* ScAgS2 (space group P-3m1, #164): r2SCAN shifted to the HSE06 gap long-wavelength index of refraction 2.81, ε_inf 7.91, refractive index at 589 nm 3.21, zero-frequency electronic birefringence Δn(0) 0.064, birefringence Δn at 589 nm 0.172, photon energy at which the direct absorption coefficient reaches 1 μm⁻¹ 2.34 eV
* Dy2SmK3S6 (space group C2/m, #12): r2SCAN+rVV10 shifted to the HSE06 gap long-wavelength index of refraction 2.16, ε_inf 4.68, refractive index at 589 nm 2.26, zero-frequency electronic birefringence Δn(0) 0.108, birefringence Δn at 589 nm 0.136, Abbe value 15
* VZnTlF6 (space group Imma, #74): r2SCAN+U shifted to the HSE06 gap long-wavelength index of refraction 1.58, ε_inf 2.50, refractive index at 589 nm 1.60, zero-frequency electronic birefringence Δn(0) 0.019, birefringence Δn at 589 nm 0.020, Abbe value 52
* C2HCl5 (space group P2_1/c, #14): r2SCAN+rVV10 shifted to the HSE06 gap long-wavelength index of refraction 1.72, ε_inf 2.97, refractive index at 589 nm 1.75, zero-frequency electronic birefringence Δn(0) 0.147, birefringence Δn at 589 nm 0.157, Abbe value 49
* C8H4F6N4Zn (space group P6_4, #172): r2SCAN+rVV10 shifted to the HSE06 gap long-wavelength index of refraction 1.60, ε_inf 2.56, refractive index at 589 nm 1.62, zero-frequency electronic birefringence Δn(0) 0.007, birefringence Δn at 589 nm 0.010, Abbe value 37
* PdNiZnO4 (space group Imma, #74): r2SCAN+U shifted to the HSE06 gap long-wavelength index of refraction 2.51, ε_inf 6.31, refractive index at 589 nm 2.87, zero-frequency electronic birefringence Δn(0) 0.144, birefringence Δn at 589 nm 0.195, photon energy at which the direct absorption coefficient reaches 1 μm⁻¹ 2.03 eV
* ThK2I4Br2 (space group C2/m, #12): r2SCAN+rVV10 shifted to the HSE06 gap long-wavelength index of refraction 1.93, ε_inf 3.71, refractive index at 589 nm 1.99, zero-frequency electronic birefringence Δn(0) 0.061, birefringence Δn at 589 nm 0.078, Abbe value 18
* IrRbSe2 (space group P-3m1, #164): r2SCAN+rVV10 shifted to the HSE06 gap long-wavelength index of refraction 2.87, ε_inf 8.24, refractive index at 589 nm 3.33, zero-frequency electronic birefringence Δn(0) 0.493, birefringence Δn at 589 nm 0.671, photon energy at which the direct absorption coefficient reaches 1 μm⁻¹ 2.22 eV
* ZnAs2O4 (space group P4_2/mbc, #135): r2SCAN shifted to the HSE06 gap long-wavelength index of refraction 1.95, ε_inf 3.81, refractive index at 589 nm 2.00, zero-frequency electronic birefringence Δn(0) 0.096, birefringence Δn at 589 nm 0.107, Abbe value 27 [expt.: ZnAs2O4 (leiteite, P21/c): refractive index = 1.98 (single crystal, at 589 nm, greatest principal value)]
* PbSr2BaS4 (space group Imma, #74): r2SCAN shifted to the HSE06 gap+SOC long-wavelength index of refraction 2.38, ε_inf 5.68, refractive index at 589 nm 2.56, zero-frequency electronic birefringence Δn(0) 0.012, birefringence Δn at 589 nm 0.023, Abbe value 8.9
* Fr2MnI5 (space group I4mm): r2SCAN+U+rVV10 shifted to the HSE06 gap long-wavelength index of refraction 2.70, ε_inf 7.30, refractive index at 589 nm 1.65, zero-frequency electronic birefringence Δn(0) 0.703, birefringence Δn at 589 nm 0.107, photon energy at which the direct absorption coefficient reaches 1 μm⁻¹ 0.76 eV
* Rb4PrAc3O8 (space group R-3m): r2SCAN shifted to the HSE06 gap long-wavelength index of refraction 1.85, ε_inf 3.41, refractive index at 589 nm 1.88, zero-frequency electronic birefringence Δn(0) 0.071, birefringence Δn at 589 nm 0.079, Abbe value 34
* Ag2SrS2 (space group I4_1/amd, #141): r2SCAN shifted to the HSE06 gap long-wavelength index of refraction 2.38, ε_inf 5.65, refractive index at 589 nm 2.53, zero-frequency electronic birefringence Δn(0) 0.035, birefringence Δn at 589 nm 0.007, Abbe value 11
* RbSrTiF6 (space group Imma): r2SCAN+U shifted to the HSE06 gap long-wavelength index of refraction 1.46, ε_inf 2.13, refractive index at 589 nm 1.47, zero-frequency electronic birefringence Δn(0) 0.031, birefringence Δn at 589 nm 0.032, Abbe value 74
* TcAcO4F2 (space group P1, #1): r2SCAN shifted to the HSE06 gap long-wavelength index of refraction 1.86, ε_inf 3.45, refractive index at 589 nm 1.91, zero-frequency electronic birefringence Δn(0) 0.047, birefringence Δn at 589 nm 0.053, Abbe value 24
* Pu3ScNa4S8 (space group R-3m, #166): r2SCAN shifted to the HSE06 gap long-wavelength index of refraction 2.34, ε_inf 5.48, refractive index at 589 nm 2.79, zero-frequency electronic birefringence Δn(0) 0.306, birefringence Δn at 589 nm 0.714, photon energy at which the direct absorption coefficient reaches 1 μm⁻¹ 2.12 eV
* Cs2PbTe2O6 (space group R-3m, #166): r2SCAN shifted to the HSE06 gap long-wavelength index of refraction 1.91, ε_inf 3.65, refractive index at 589 nm 1.96, zero-frequency electronic birefringence Δn(0) 0.120, birefringence Δn at 589 nm 0.136, Abbe value 24
* C11H8ClN3O (space group P-1, #2): r2SCAN+rVV10 shifted to the HSE06 gap long-wavelength index of refraction 1.86, ε_inf 3.45, refractive index at 589 nm 1.93, zero-frequency electronic birefringence Δn(0) 0.528, birefringence Δn at 589 nm 0.619, Abbe value 15
* FeBa2TlO5 (space group Cmc2_1, #36): r2SCAN+U shifted to the HSE06 gap long-wavelength index of refraction 2.10, ε_inf 4.42, refractive index at 589 nm 2.20, zero-frequency electronic birefringence Δn(0) 0.093, birefringence Δn at 589 nm 0.101, photon energy at which the direct absorption coefficient reaches 1 μm⁻¹ 2.94 eV
* ZrBi2CaO6 (space group R3, #146): r2SCAN shifted to the HSE06 gap long-wavelength index of refraction 2.22, ε_inf 4.93, refractive index at 589 nm 2.30, zero-frequency electronic birefringence Δn(0) 0.049, birefringence Δn at 589 nm 0.060, Abbe value 21
* Mn4P6N12S (space group I-43m, #217): r2SCAN shifted to the HSE06 gap long-wavelength index of refraction 1.98, ε_inf 3.92, refractive index at 589 nm 2.01, Abbe value 42, photon energy at which the direct absorption coefficient reaches 1 μm⁻¹ 5.22 eV, computed onset–gap separation (E_onset − E_gap) 0.19 eV
* C8H8B2F4 (space group P2_1/c, #14): r2SCAN+rVV10 shifted to the HSE06 gap long-wavelength index of refraction 1.71, ε_inf 2.91, refractive index at 589 nm 1.76, zero-frequency electronic birefringence Δn(0) 0.155, birefringence Δn at 589 nm 0.173, Abbe value 18
* SrMnInCl5 (space group C2/c): r2SCAN+U+rVV10 shifted to the HSE06 gap long-wavelength index of refraction 1.76, ε_inf 3.11, refractive index at 589 nm 1.81, zero-frequency electronic birefringence Δn(0) 0.044, birefringence Δn at 589 nm 0.047, Abbe value 25
* Na2Al2O7B2 (space group Cc, #9): r2SCAN shifted to the HSE06 gap long-wavelength index of refraction 1.54, ε_inf 2.36, refractive index at 589 nm 1.55, zero-frequency electronic birefringence Δn(0) 0.053, birefringence Δn at 589 nm 0.055, Abbe value 71